{"compound": "Y,F-codoped t-ZrO2 (P42/nmc) with 3.12% Y on the cation sublattice and 1.56% F on the anion sublattice", "system": "no applied stress, one SQS realization with cell contents Zr31YO63F", "method": "HSE06 on r2SCAN+rVV10 geometries", "remark": "not checked against measurements", "highest filled level relative to the polar Pca21 phase's (aligned at the anions) [eV]": -0.17, "lowest empty level relative to the polar Pca21 phase's (aligned at the anions) [eV]": -0.01}
{"compound": "antipolar orthorhombic (Pbca) ZrO2 with Y on 6.25% of the cation sites and compensating vacancies on 1.56% of the O sites, with the dopants filling adjacent cation planes in turn, normal to the polar phase's c axis", "system": "fully relaxed Zr30Y2O63 supercell", "method": "HSE06 on r2SCAN+rVV10 geometries", "remark": "not checked against measurements", "highest filled level relative to the polar Pca21 phase's (aligned at the anions) [eV]": -0.10, "lowest empty level relative to the polar Pca21 phase's (aligned at the anions) [eV]": -0.34}
{"compound": "Al:ZrO2, tetragonal P42/nmc, 6.25% cation-site substitution with 1.56% compensating and 1.56% additional uncompensated O-site vacancies", "system": "no applied stress, one SQS realization with cell contents Zr30Al2O62", "method": "HSE06 on r2SCAN+rVV10 geometries", "remark": "not checked against measurements", "highest filled level relative to the polar Pca21 phase's (aligned at the anions) [eV]": 0.14, "lowest empty level relative to the polar Pca21 phase's (aligned at the anions) [eV]": 0.11}
{"compound": "O-deficient, Pb-doped monoclinic HfO2 (P21/c), 9.38% of cation sites holding Pb and 4.69% of O sites empty for charge neutrality", "system": "no applied stress, one SQS realization with cell contents Hf29Pb3O61", "method": "HSE06 on r2SCAN+rVV10 geometries", "remark": "not checked against measurements", "highest filled level relative to the polar Pca21 phase's (aligned at the anions) [eV]": 0.10, "lowest empty level relative to the polar Pca21 phase's (aligned at the anions) [eV]": -0.06}
{"compound": "non-polar orthorhombic (Pbcn) HfO2 with Si on 6.25% of the cation sites, with the dopants filling adjacent cation planes in turn, normal to the polar phase's b axis", "system": "fully relaxed Hf30Si2O64 supercell", "method": "HSE06 on r2SCAN+rVV10 geometries", "remark": "not checked against measurements", "highest filled level relative to the polar Pca21 phase's (aligned at the anions) [eV]": -0.24, "lowest empty level relative to the polar Pca21 phase's (aligned at the anions) [eV]": -0.24}
{"compound": "tetragonal (P42/nmc) HfO2 with Si on 3.12% of the cation sites and uncompensated vacancies on 1.56% of the O sites", "system": "stress-free, one quasi-random Hf31SiO63 cell", "method": "HSE06 on r2SCAN+rVV10 geometries", "remark": "not checked against measurements", "highest filled level relative to the polar Pca21 phase's (aligned at the anions) [eV]": -0.33, "lowest empty level relative to the polar Pca21 phase's (aligned at the anions) [eV]": -0.24}
{"compound": "Al,Nb co-doped antipolar orthorhombic Pbca HfO2 with 3.12% Al and 3.12% Nb on the cation sites", "system": "no applied stress, one SQS realization with cell contents Hf30AlNbO64", "method": "HSE06 on r2SCAN+rVV10 geometries", "remark": "not checked against measurements", "highest filled level relative to the polar Pca21 phase's (aligned at the anions) [eV]": -0.08, "lowest empty level relative to the polar Pca21 phase's (aligned at the anions) [eV]": 0.03}
{"compound": "Hf0.5Zr0.5O2 in the tetragonal P42/nmc phase with 12.5% gallium and 12.5% tantalum substitution on the cation sublattice", "system": "no applied stress, one SQS realization with cell contents Hf12Zr12Ga4Ta4O64", "method": "HSE06 on r2SCAN+rVV10 geometries", "remark": "not checked against measurements", "highest filled level relative to the polar Pca21 phase's (aligned at the anions) [eV]": -0.14, "lowest empty level relative to the polar Pca21 phase's (aligned at the anions) [eV]": -0.02}
{"compound": "antipolar Pbca phase of HfO2 with Zn substituted on 9.38% of the cation sites and 4.69% of the O sites vacant for charge compensation", "system": "no applied stress, one SQS realization with cell contents Hf29Zn3O61", "method": "HSE06 on r2SCAN+rVV10 geometries", "remark": "not checked against measurements", "highest filled level relative to the polar Pca21 phase's (aligned at the anions) [eV]": -0.15, "lowest empty level relative to the polar Pca21 phase's (aligned at the anions) [eV]": -0.10}
{"compound": "monoclinic (P21/c) ZrO2 with C on 3.12% of the cation sites", "system": "stress-free, one quasi-random Zr31CO64 cell", "method": "HSE06 on r2SCAN+rVV10 geometries", "remark": "not checked against measurements", "highest filled level relative to the polar Pca21 phase's (aligned at the anions) [eV]": 0.03, "lowest empty level relative to the polar Pca21 phase's (aligned at the anions) [eV]": -0.01}
{"compound": "O-deficient, Ca-doped monoclinic ZrO2 (P21/c), 9.38% of cation sites holding Ca and 4.69% of O sites empty for charge neutrality", "system": "no applied stress, one SQS realization with cell contents Zr29Ca3O61", "method": "HSE06 on r2SCAN+rVV10 geometries", "remark": "not checked against measurements; the polar phase is strongly distorted", "highest filled level relative to the polar Pca21 phase's (aligned at the anions) [eV]": -0.06, "lowest empty level relative to the polar Pca21 phase's (aligned at the anions) [eV]": 0.07}
{"compound": "(La, Si)-codoped ZrO2 in the antipolar Pbca structure (12.5% and 6.25% cation substitution, respectively, with compensating vacancies at 3.12% of O sites)", "system": "no applied stress, one SQS realization with cell contents Zr26La4Si2O62", "method": "HSE06 on r2SCAN+rVV10 geometries", "remark": "not checked against measurements; the polar phase is strongly distorted", "highest filled level relative to the polar Pca21 phase's (aligned at the anions) [eV]": -0.10, "lowest empty level relative to the polar Pca21 phase's (aligned at the anions) [eV]": -0.14}